Simulation summary

Within GW (G₀W₀@HSE06), AuScGe in F-43m (ε_[111] = +0.8%, uniaxial) is found to have a computed band gap of 0.4 eV.
Cs3F2Br in P-3m1 (under biaxial strain of -4.5% in the (10-10) plane) was studied in HSE06, where its computed band gap equals 5.6 eV.
Within PBEsol, Bi2Mg3CaN6 in P1 is found to have a computed band gap of 0.6 eV.
Within PBEsol, VNb4Ge in Amm2 is found to have a computed band gap of 0.0 eV.
Within HSE06+D3(BJ), AlInSi2S6 in Cm is found to have a computed band gap of 1.9 eV.
Within DD-r²SCANH, KMgSb in P63/mmc is found to have a computed band gap of 2.0 eV.
SrCaF4 in P4/mmm was studied in PBEsol, where its computed band gap equals 6.9 eV.
HgSr2O2Cl2 in C2/m (under biaxial strain of +1% in the (001) plane) was studied in B3PW91, where its computed band gap equals 5.2 eV.